DFT results

- orthorhombic In2Ga2SeTe3 (Fmm2): RPBE electron effective mass 0.19 electron masses
- tetragonal NaYGe2O6 (P4/mmm), at p = 16 GPa: GGA-PBEsol electron effective mass 0.27 electron masses
- monoclinic KH2PO3S (Cm), (010) plane strained biaxially by -0.5%: optB88-vdW electron effective mass 0.46 electron masses
- hexagonal ordered W0.25Mo0.75Te2 (P-6m2), +2% uniaxial strain parallel to [1-100]: r2SCAN+rVV10 (remark: doubtful) electron effective mass 0.58 electron masses
- GeSi2 (C2/m): DFT-LDA (remark: doubtful) electron effective mass 0.27 electron masses
- Sc5GaN6 (C2/m): GGA-PBE electron effective mass 0.27 electron masses
- rhombohedral SnSi11 (R3): GFN1-xTB (tight binding) electron effective mass 0.36 electron masses
- trigonal TiSiC2 (P3m1), (0001) plane strained biaxially by -1%: DFT-LDA electron effective mass 0.88 electron masses